HSE06+D3(BJ) predicts that an O vacancy near the interface of an amorphous HfO$_{2}$ layer on a WSe$_{2}$ monolayer (4.2 Å into the amorphous HfO2 from interface 2, at a site bonded to 3 Hf) (remark: one site in one model; a metastable level; not converged with the cell's size; this method missed its lab check; includes rebonding) has a vertical level above valence band of monolayer WSe2 (charge 0 to +1) of 0.32 eV, an ionic relaxation energy in charge state +1 after a vertical transition from charge state 0 of 1.06 eV and a configuration-coordinate difference ΔQ between the +1 and 0 charge states of 10.1 amu^½ Å.